Computed values

Calculations on Li2AsPS6 (Cm) with GLLB-SC yield a harmonic mean of the directional hole effective masses of 1.322 mₑ. Calculations on BiNbCl8 (C2/m) with PBE+D3(BJ) yield a cell volume per atom of 28 Å3/atom. Calculations on CoAl2 (P-3m1) with MEAM (force field) (remark: doubtful: it relaxed to a cell whose proportions differ from the given one's by over 8%) yield a cell volume per atom of 14 Å3/atom. With rev-vdW-DF2, we obtain for TaVS5 (I4mm) (external pressure of 1.5 GPa) a calculated band-gap energy of 0.0 eV. With r²SCAN, we obtain for SnPbSSe (R3m) a min. optical phonon freq. at Γ (imag. as negative) of -37.61 cm^-1. With DFT-LDA, we obtain for HgO (Imm2) (remark: doubtful: it includes the strain energy of another functional's geometry) an energy relative to the Pnma phase of 118.4 meV/atom. With WC, we obtain for Ti3CN2 (Immm) (-2.4% (010) biaxial strain) a density of states within about 0.2 eV of the Fermi energy of 0.345 states/eV per atom. Calculations on Sb3InS3Se3 (R3m) with r²SCAN+D4 yield a harmonic mean of the directional hole effective masses of 0.477 mₑ.